Br2 Cl4 Tl2 Zr1 in C2/m, monoclinic was studied in DFT-PBEsol, where its hole mass (harmonic mean over directions) equals 1.365 m_e, its shear modulus (Hill average) equals 2.90 GPa, its Young's modulus (Hill average) equals 8.01 GPa, its Poisson's ratio (Hill average) equals 0.383 and its longitudinal speed of sound in a polycrystal equals 1.737 km/s.